Formula, Space group, Case, Method, Remark, Hole conductivity effective mass (directional harmonic mean) [m₀]
RbKCu2C4, P-4m2, 4 GPa, rSCAN, -, 3.151
CdTe2O5, C2/c, -, DFT-PBEsol, doubtful, 2.636